Calculated properties

LDA+U gives Cd1 Mo1 O6 Sr2 (No. 225) a calculated E$_g$ of 2.22 eV. PBEsol+DMFT gives VGaO$_2$ (#166) a largest long-lived d-shell local moment in the paramagnetic state of 0.972 Bohr magnetons, a maximum equal-time d-shell moment of 1.872 Bohr magnetons and a mass enhancement m*/m of 2.403.